DFT results

| formula | space group | functional | remark | result |
|---|---|---|---|---|
| scandium oxychloride (ScOCl) | R$\bar{3}$m | DD-r²SCANH | - | calculated E$_g$ 6.40 eV |
| YTeBr | Pmmn | r²SCAN+D4 | - | calculated difference between the minimum direct gap and the fundamental band gap of the freestanding monolayer 0.19 eV; isolated-layer ionization energy IE (work function if metallic) 5.76 eV; work function difference ΔΦ between the two faces of a free-standing layer 0.00 eV; calculated band gap shift of the free-standing single layer relative to the bulk 0.10 eV; net magnetic moment per unit area of a freestanding monolayer 0 μB per nm² |
| (001)-oriented LaFe$_2$P$_2$ surface | I4/mmm | RPBE | - | RPBE adsorption energy of C 2.62 eV; RPBE adsorption energy of O -1.66 eV; ΔE_C* − ΔE_O* (RPBE) 4.28 eV |
| BP doped to 10^19.6 cm⁻³ with beryllium and grown at 1100 °C in 10^0 bar of hydrogen with the anion chemical potential a fraction 0.5 of the way from the anion-poor to the anion-rich limit | - | VASP (PBEsol with hybrid band edges) | in holes, at the solubility limit | log₁₀ of the upper limit on doping in cm⁻³ 18.64 |